Computed values

With r2SCAN+rVV10, we obtain for a neutral Mg-site vacancy in MgHg4S5 (space group I-4m2, no. 119) (Mg-rich) a defect formation energy of 5.27 eV.